Q: What does r²SCAN give for a Zn atom (bonded to 4 O; 3.02 Å from the defect) at interstitial H (charge -1; as H on metal; nearest metals Zn at 1.6 Å, Zn at 1.7 Å, Zn at 2.7 Å, Zn at 3.0 Å and Zn at 3.0 Å) in amorphous In-Ga-Zn oxide (In:Ga:Zn = 1:3:6) (remark: not checked against measurements; a learned potential made the glass; usually not the lowest form at this charge; without the cell's charged background, about 0.2 eV higher per unit of positive charge; with the core hole its sign may differ)?
A: The Zn 1s binding energy shift in the initial-state approximation, relative to the Zn mean in the pristine film is -0.09 eV and the Zn 1s binding energy shift in the initial-state approximation, relative to the same atom without the defect is -0.08 eV.